1. Ti$_6$ZnSn (space group P$\bar{6}$m2, hexagonal), -0.5% biaxial strain in the (11-20) plane: DFT-PBEsol E(ε) − E(0) 0.676 meV atom⁻¹, direction-averaged in-plane stress σ$_{ip}$ (positive for tension) -0.990 GPa
2. C15 ScNi$_2$, +1.8% shear strain between [110] and [001]: PET-OMat-S (machine-learned potential) E(ε) − E(0) 1.099 meV atom⁻¹, tangential stress 1.424 GPa
3. MgAl2O4 spinel (space group Fd-3m), -1% biaxial strain in the (001) plane: DFT-PBEsol E(ε) − E(0) 1.618 meV atom⁻¹, direction-averaged in-plane stress σ$_{ip}$ (positive for tension) -2.545 GPa
4. Pb$_3$Zr$_2$TiO$_9$ (space group Pm, monoclinic), -1% biaxial strain in the (001) plane: SevenNet-0+D3(BJ) (machine-learned potential) E(ε) − E(0) 1.559 meV atom⁻¹, direction-averaged in-plane stress σ$_{ip}$ (positive for tension) -1.684 GPa
5. HfZrVTe$_6$ (space group P3m1, trigonal), +1.5% uniaxial strain along [1-100]: PBE+D3(BJ) (remark: doubtful) E(ε) − E(0) 0.913 meV atom⁻¹
6. Pb$_2$SnTiO$_6$ (space group Fm$\bar{3}$m, cubic), -2.25% biaxial strain in the (001) plane: PET-MAD-S 1.6 (machine-learned potential) E(ε) − E(0) 14.37 meV atom⁻¹, direction-averaged in-plane stress σ$_{ip}$ (positive for tension) -8.307 GPa
7. villiaumite (NaF), -1% biaxial strain in the (111) plane: PET-OMat-S+D3(BJ) (machine-learned potential) E(ε) − E(0) 0.773 meV atom⁻¹, direction-averaged in-plane stress σ$_{ip}$ (positive for tension) -0.990 GPa
8. InGaO$_3$ (space group R$\bar{3}$, rhombohedral), -0.8% uniaxial strain along [1-100]: DFT-PBEsol E(ε) − E(0) 0.461 meV atom⁻¹, longitudinal stress in uniaxial tension (+) or compression (−) -1.653 GPa
9. ordered TiS$_{1.75}$Te$_{0.25}$ (space group Pm, monoclinic), +1% biaxial strain in the (001) plane: PBE+D3(BJ) E(ε) − E(0) 1.689 meV atom⁻¹, direction-averaged in-plane stress σ$_{ip}$ (positive for tension) 1.524 GPa
10. KLaRu$_2$O$_6$ (space group Amm2, orthorhombic), +1.5% biaxial strain in the (001) plane: r²SCAN+rVV10 E(ε) − E(0) 6.073 meV atom⁻¹, direction-averaged in-plane stress σ$_{ip}$ (positive for tension) 5.239 GPa
11. Pb$_4$SnSe$_5$ (space group I4/mmm, tetragonal), -0.8% uniaxial strain along [001]: DFT-PBE E(ε) − E(0) 0.722 meV atom⁻¹, longitudinal stress in uniaxial tension (+) or compression (−) -0.965 GPa
12. Ba$_2$SnTiO$_6$ (space group Fm$\bar{3}$m, cubic), +1% biaxial strain in the (001) plane: rigid-ion Morse (force field) E(ε) − E(0) 1.958 meV atom⁻¹, direction-averaged in-plane stress σ$_{ip}$ (positive for tension) 2.302 GPa